First-principles data

compound & space group & system & functional & work function [eV] \\
\hline
Nb$_4$Sn$_3$(101) slab & I4/mmm & film 10.6 angstroms in thickness & DFT (PBEsol) & 3.76 \\
TiCoNi$_2$Al$_2$(010) slab & Cmmm & film 6.2 angstroms in thickness & vdW-DF2 & 4.79 \\
Sc$_4$RuCu$_2$Ga(10-10) slab & R-3m & film 3.9 angstroms in thickness & hybrid DFT (HSE06) & 3.05 \\
Ni$_3$Cu$_7$(110) slab & C2/m & film 10.2 angstroms in thickness & DFT-LDA & 4.87 \\
V$_2$NAs(11-20) slab & P6$_3$/mmc & film 6.1 angstroms in thickness & hybrid DFT (HSE06) & 4.52 \\
Ti$_8$Ta(110) slab & I4/mmm & film 12.2 angstroms in thickness & DFT (r2SCAN) & 4.13 \\
WCrB$_2$(110) slab & I4$_1$md & film 5.3 angstroms in thickness & HISS & 4.82 \\
SiTe (silicon monotelluride) & P-3m1 & sheet, layer count 1 & hybrid DFT (HSE06) & 3.70 \\